Computed values

Neutral Bi<sub>i</sub> in Ge<sub>2</sub>BiGaTe<sub>5</sub> (space group R3m) (supercell size: 36 atoms) was studied in rVV10, where its D(E) averaged from about 0.4 eV below to about 0.4 eV above E<sub>F</sub> equals 0.372 states/eV per atom.
Within r²SCAN, ordered In<sub>0.5</sub>Ga<sub>0.5</sub>Ag<sub>3</sub> (space group P4/mmm) is found to have a D(E) averaged from about 0.4 eV below to about 0.4 eV above E<sub>F</sub> of 0.296 states/eV per atom.
LaCu<sub>6</sub>Si<sub>2</sub> (space group P4/mmm) was studied in GGA-PBEsol, where its D(E) averaged from about 0.4 eV below to about 0.4 eV above E<sub>F</sub> equals 0.361 states/eV per atom.
Al<sub>Sb</sub> in Ti<sub>7</sub>Nb<sub>3</sub>Ga<sub>3</sub>Sb<sub>3</sub> (space group P-62m) (substituted fraction x = 1/6) was studied in GGA-PBEsol, where its D(E) averaged from about 0.4 eV below to about 0.4 eV above E<sub>F</sub> equals 0.852 states/eV per atom.
Within GGA-PBEsol, Cu<sub>4</sub>Zn<sub>4</sub>Al (space group I4/mmm) is found to have a D(E) averaged from about 0.4 eV below to about 0.4 eV above E<sub>F</sub> of 0.242 states/eV per atom.
Within HSE, Hf4AlC2Se (space group P-6m2) is found to have a D(E) averaged from about 0.4 eV below to about 0.4 eV above E<sub>F</sub> of 0.188 states/eV per atom.
Within r²SCAN+SOC, BaPdN (space group P4<sub>2</sub>/mmc) is found to have a D(E) averaged from about 0.4 eV below to about 0.4 eV above E<sub>F</sub> of 0.426 states/eV per atom.
CaMg<sub>8</sub>Rh<sub>4</sub> (space group I4/mmm) was studied in GGA-PBEsol (remark: doubtful: the average over energy may be far from the value at the Fermi level itself, and can even change the other way), where its D(E) averaged from about 0.4 eV below to about 0.4 eV above E<sub>F</sub> equals 0.525 states/eV per atom.
A neutral Al vacancy in ScAl2 (space group Cmmm) (72-atom cell) was studied in GGA-PBEsol, where its D(E) averaged from about 0.4 eV below to about 0.4 eV above E<sub>F</sub> equals 0.431 states/eV per atom.
Within HSE, Y<sub>6</sub>SiAs<sub>2</sub>Se<sub>3</sub> (space group C2/m) is found to have a D(E) averaged from about 0.4 eV below to about 0.4 eV above E<sub>F</sub> of 0.247 states/eV per atom.
Within HSE, Al<sub>Zn</sub> (next to 4 Ca and 4 Sr) in ordered Sr<sub>0.5</sub>Ca<sub>1.5</sub>Zn (space group P4mm) (substituted fraction x = 1/8) is found to have a D(E) averaged from about 0.4 eV below to about 0.4 eV above E<sub>F</sub> of 0.675 states/eV per atom.
Neutral V<sub>N</sub> (next to 2 Mo and 3 Zr) in ZrMoN<sub>2</sub> (space group P-6m2) (supercell size: 32 atoms) was studied in MS-B86bl, where its D(E) averaged from about 0.4 eV below to about 0.4 eV above E<sub>F</sub> equals 0.413 states/eV per atom.
Ag<sub>Pt</sub> (next to 8 Ni and 4 Pt) in Fe<sub>3</sub>Pt<sub>2</sub>Pd<sub>2</sub>Ni<sub>3</sub> (space group P4mm) (dopant: Ag, 25%) was studied in MS0, where its D(E) averaged from about 0.4 eV below to about 0.4 eV above E<sub>F</sub> equals 0.670 states/eV per atom, its DOS spin polarization near E<sub>F</sub> equals -51.41 %, its total magnetic moment per cell equals 25.53 Bohr magnetons and its maximum spin magnetic moment on a single atom equals 3.159 Bohr magnetons.
Within GGA-PBEsol, IrCo (space group I4<sub>1</sub>/amd) is found to have a D(E) averaged from about 0.4 eV below to about 0.4 eV above E<sub>F</sub> of 1.273 states/eV per atom, a DOS spin polarization near E<sub>F</sub> of -14.38 % and a maximum spin magnetic moment on a single atom of 0.849 Bohr magnetons.
Within r²SCAN+D3(BJ)-ATM, Sr<sub>4</sub>MoVO<sub>8</sub> (space group Cmmm) is found to have a D(E) averaged from about 0.4 eV below to about 0.4 eV above E<sub>F</sub> of 0.223 states/eV per atom, a DOS spin polarization near E<sub>F</sub> of 82.81 % and a maximum spin magnetic moment on a single atom of 1.230 Bohr magnetons.
Within MVS, Sr<sub>2</sub>PbGe<sub>2</sub> (space group Cmmm) is found to have a D(E) averaged from about 0.4 eV below to about 0.4 eV above E<sub>F</sub> of 0.311 states/eV per atom.
Within r²SCAN, Mg<sub>3</sub>Pb<sub>3</sub>Cu<sub>4</sub>In<sub>4</sub> (space group C2/m) is found to have a D(E) averaged from about 0.4 eV below to about 0.4 eV above E<sub>F</sub> of 0.310 states/eV per atom.
Within GGA-PBEsol, neutral V<sub>Nb</sub> in K<sub>2</sub>NbRuO<sub>6</sub> (space group Fm-3m) (supercell size: 40 atoms) (remark: doubtful) is found to have a D(E) averaged from about 0.4 eV below to about 0.4 eV above E<sub>F</sub> of 0.352 states/eV per atom.
Ag<sub>3</sub>Al<sub>5</sub> (space group P4mm) was studied in mTASK, where its D(E) averaged from about 0.4 eV below to about 0.4 eV above E<sub>F</sub> equals 0.268 states/eV per atom.
Sb<sub>Ta</sub> in β-ditantalum nitride (substituted fraction x = 1/18) was studied in HSE, where its D(E) averaged from about 0.4 eV below to about 0.4 eV above E<sub>F</sub> equals 0.297 states/eV per atom.
As substituting for Bi in rhombohedral Bi (space group R-3m) (1 in 32) was studied in HISS (remark: doubtful), where its D(E) averaged from about 0.4 eV below to about 0.4 eV above E<sub>F</sub> equals 0.091 states/eV per atom.
Y<sub>3</sub>AlN (space group Cmcm) was studied in HSE12+SOC, where its D(E) averaged from about 0.4 eV below to about 0.4 eV above E<sub>F</sub> equals 0.462 states/eV per atom.
Pb substituting for Al in Nb2AlC MAX phase (space group P63/mmc) (1 in 8) was studied in HSE, where its D(E) averaged from about 0.4 eV below to about 0.4 eV above E<sub>F</sub> equals 0.301 states/eV per atom.
Within optB88-vdW, NbW<sub>7</sub> (space group P4/mmm) is found to have a D(E) averaged from about 0.4 eV below to about 0.4 eV above E<sub>F</sub> of 0.427 states/eV per atom.